{"formula": "silanol-terminated SiO2(101) in the α-cristobalite structure, α_OH = 4.9 OH/nm² (single silanols only)", "case": "reaction O-H* + SiH(NMe2)3 → O-Si(NMe2)3* + H2 (first ligand exchange), in-plane supercell area 1.63 nm²", "xc": "HSE06-D3(BJ)//r2SCAN+rVV10", "remark": "r2SCAN+rVV10 missed its lab check on barriers", "barrier height referenced to the adsorbed state [eV]": 1.90, "ΔE‡ measured from the infinitely separated reactants [eV]": 0.89, "reverse barrier from the adsorbed products [eV]": 2.78, "overall reaction barrier, maximum energy rise from any state to a subsequent state, including product desorption [eV]": 1.90}
{"formula": "H-terminated Si(111) (one H per surface Si atom)", "case": "etch step (*Si)GeF3 + HF(g) → *SiH + GeF4(g) (HF breaking the last Ge-Si back bond), A_cell = 1.15 nm²", "xc": "rev-vdW-DF2//r2SCAN+rVV10", "remark": "r2SCAN+rVV10 missed its lab check on barriers; a lower path may exist", "E_act (adsorbed reactants → TS) [eV]": 2.01, "transition-state energy minus the sum of the isolated reactant energies [eV]": 1.68, "reverse barrier from the adsorbed products [eV]": 1.38}